When RhPdH3 (R3m) is calculated with PBEsol, the formation energy per atom is -0.1 eV atom⁻¹. When CsMnHfSbTe₂ (Cmcm, No. 63) is calculated with r2SCAN+rVV10, the volume is 33 A^3/atom.